RPBE gives P at the Σ3(112)[1-10] symmetric tilt GB in fcc Ir (areal solute density 1.38 atoms/nm²) (remark: the same calculation in r2SCAN missed its lab check) a segregation energy at the most stable site, relative to the most stable site in bulk Ir (negative = bound) of -1.26 eV.